Q: What does DFT-r2SCAN give for a randomly substituted solid solution of Pd0.746Al0.254 in Fm-3m?
A: The volume per atom is 14.7 Å³ per atom.